{"formula": "FeSiTh", "sg": "P4/nmm, tetragonal", "xc": "r2SCAN", "E_f [eV per atom]": -0.5}
{"formula": "F₇Lu₂Rb", "sg": "Cmmm, orthorhombic", "xc": "r2SCAN", "E_f [eV per atom]": -4.1}
{"formula": "AuF₄Na", "sg": "I4/mcm, tetragonal", "xc": "r2SCAN", "E_f [eV per atom]": -1.9}
{"formula": "Ag2Al2Te3S", "sg": "C2", "xc": "r²SCAN+rVV10", "E_f [eV per atom]": -0.5}
{"formula": "BaPb", "sg": "Cmcm, orthorhombic", "xc": "r2SCAN", "E_f [eV per atom]": -0.8, "experiment": "formation enthalpy = -150 kJ/mol, or -0.7773 eV/atom"}
{"formula": "NaRhSeS", "sg": "P3m1", "xc": "r2SCAN", "E_f [eV per atom]": -0.9}
{"formula": "CuLuSi", "sg": "P6₃/mmc, hexagonal", "xc": "PBEsol", "E_f [eV per atom]": -0.7}
{"formula": "Al₂Cd₂La", "sg": "I4/mmm, tetragonal", "xc": "PBEsol", "E_f [eV per atom]": -0.3}
{"formula": "CaPtN", "sg": "P42/mmc", "xc": "r²SCAN+rVV10", "E_f [eV per atom]": -0.9}
{"formula": "LaNaS₂", "sg": "R3̄m, rhombohedral", "xc": "r²SCAN+rVV10", "E_f [eV per atom]": -2.1}
{"formula": "GaI₅Sn₂", "sg": "I4/mcm, tetragonal", "xc": "r²SCAN+rVV10", "E_f [eV per atom]": -0.4}
{"formula": "O₆TeThZn", "sg": "Pna2₁, orthorhombic", "xc": "HSE06", "E_f [eV per atom]": -2.1}
{"formula": "GaLaZn₄", "sg": "Cmmm, orthorhombic", "xc": "r2SCAN", "E_f [eV per atom]": -0.4}
{"formula": "AlSiY", "sg": "P6̄m2, hexagonal", "xc": "r2SCAN", "E_f [eV per atom]": -0.7}
{"formula": "Ca₂CdPt₂", "sg": "Immm, orthorhombic", "xc": "r²SCAN+rVV10", "E_f [eV per atom]": -0.9}
{"formula": "H₂KO₄Ta", "sg": "Ama2, orthorhombic", "xc": "r2SCAN", "E_f [eV per atom]": -2.2}
{"formula": "La2NI2Br", "sg": "Ibam", "xc": "r2SCAN", "E_f [eV per atom]": -2.0}
{"formula": "Ba₃OSi", "sg": "R3̄c, rhombohedral", "xc": "HSE06", "E_f [eV per atom]": -1.3}
{"formula": "Au₂CaCl₄", "sg": "I4/mcm, tetragonal", "xc": "HSE06", "E_f [eV per atom]": -1.2}
{"formula": "RhSiP", "sg": "F-43m", "xc": "PBEsol", "E_f [eV per atom]": -0.5}
{"formula": "AcI", "sg": "Fm3̄m, cubic", "xc": "r2SCAN", "E_f [eV per atom]": -0.9}
{"formula": "CSiTa₂V", "sg": "Cmcm, orthorhombic", "xc": "r2SCAN", "E_f [eV per atom]": -0.7}
{"formula": "NiAs-type CuSn", "sg": "P6₃/mmc, hexagonal", "xc": "r2SCAN", "E_f [eV per atom]": 0.0}
{"formula": "Au₄Ba", "sg": "I4/mmm, tetragonal", "xc": "r2SCAN", "E_f [eV per atom]": -0.5}
{"formula": "CoNi3Be4", "sg": "Im-3m", "xc": "r2SCAN", "E_f [eV per atom]": -0.4}
{"formula": "Cl₃N₃S₃", "sg": "R3m, rhombohedral", "xc": "r²SCAN+D4", "E_f [eV per atom]": 0.2}
{"formula": "LuRh₄Sc₅", "sg": "P4/mmm, tetragonal", "xc": "PBEsol", "E_f [eV per atom]": -0.8}
{"formula": "BeNbSi", "sg": "P6̄2m, hexagonal", "xc": "r2SCAN", "E_f [eV per atom]": -0.4}
{"formula": "CuInTe2", "sg": "I-42d", "xc": "HSE06", "E_f [eV per atom]": -0.4, "experiment": "formation enthalpy = -107.1 kJ/mol"}
{"formula": "Fe₂GeRh", "sg": "F4̄3m, cubic", "xc": "r2SCAN", "E_f [eV per atom]": -0.2}
{"formula": "AlF₆LiSn", "sg": "R3m, rhombohedral", "xc": "r2SCAN", "E_f [eV per atom]": -3.2}
{"formula": "Li₄O₅W", "sg": "I4, tetragonal", "xc": "HSE06", "E_f [eV per atom]": -2.2}